First-principles data

[r²SCAN] AuCd2InS4 (I-42m, tetragonal): lowest zone-center optical phonon frequency (negative if imaginary) = -26.72 1/cm